First-principles data

According to HSE06, interstitial hydrogen in amorphous indium hafnium zinc oxide (In:Hf:Zn = 3:1:2) (remark: a learned potential made the glass; not checked against measurements; leaves out levels buried in the valence band; some of its traps are shallow in r2SCAN, and may ionise in a larger cell) has a SD of the filled KS defect eigenvalue over sites, q = -1, OH plus trapped electron pair of 0.38 eV.
According to DD-PBE0, interstitial H in amorphous In-Nb oxide (In:Nb = 5:1) (remark: a learned potential made the glass; not checked against measurements; leaves out levels buried in the valence band; some of its traps are shallow in r2SCAN, and may ionise in a larger cell) has a SD of the filled KS defect eigenvalue over sites, q = -1, OH plus trapped electron pair of 0.30 eV.
According to HSE06 (relaxed in HSE06), hydrogen interstitial defect in a-In-Ti-O, In/Ti = 5/1 (remark: a learned potential made the glass; not checked against measurements; leaves out levels buried in the valence band; some of its traps are shallow in r2SCAN, and may ionise in a larger cell) has a SD of the filled KS defect eigenvalue over sites, q = -1, OH plus trapped electron pair of 0.30 eV.
According to HISS, hydrogen interstitial defect in a-In-La-O, In/La = 5/1 (remark: a learned potential made the glass; not checked against measurements; leaves out levels buried in the valence band; some of its traps are shallow in r2SCAN, and may ionise in a larger cell) has a SD of the filled KS defect eigenvalue over sites, q = -1, OH plus trapped electron pair of 0.39 eV.
According to HSE06 (relaxed in HSE06), an O vacancy holding one H in amorphous In-Si oxide (In:Si = 5:1) (remark: a learned potential made the glass; not checked against measurements; leaves out levels buried in the valence band; some of its traps are shallow in r2SCAN, and may ionise in a larger cell) has a σ of the occupied KS defect level over sites, charge -1 of 0.25 eV.